First-principles data

Task: estimate the r2SCAN+rVV10 result for H3SiNMe2 adsorbed on the clean W(110) surface (molecular adsorbate, areal density 0.88 nm⁻²).
Answer: shortest bond from adsorbate Si to surface W 2.54 Å, shortest bond from adsorbate N to surface W 2.29 Å, shortest bond from adsorbate H to surface W 1.81 Å, largest change in Si-H bond length on adsorption 0.236 Å, largest change in Si-N bond length on adsorption 0.132 Å and largest change in C-N bond length on adsorption 0.027 Å